## N occupying the oxygen site in a-InGaZnO4 cooled from the melt at 270 K/ps, O site originally coordinated by Ga (1.88 Å), two In (2.08 and 2.36 Å) and Zn (2.28 Å)
HSE06 (relaxed in HSE06) results
remark: a learned potential made the glass; not checked against measurements, and a related check on crystals missed; the RPA puts such levels lower in energy; one site in one model; includes a lasting rearrangement of the glass
(−1/+1) charge transition level below the CBM: 1.20 eV